crystal  space group  method  lowest Γ-point optical phonon frequency (r2SCAN, negative if imaginary) [cm⁻¹]  r2SCAN frequency of the highest-lying Γ phonon before the LO-TO correction [cm⁻¹]  ω_min at cell-doubling q-points (r2SCAN, negative if imaginary) [cm⁻¹]  softest unstable phonon frequency calculated with the r2SCAN functional (negative, or 0 if there is none) [cm⁻¹]  maximum phonon frequency (r2SCAN) [cm⁻¹]  average phonon frequency ⟨ω⟩ calculated with r2SCAN [cm⁻¹]
HgCu₂TeI₂  Cmc2₁  r2SCAN+rVV10, harmonic  20  197  18  0  197  97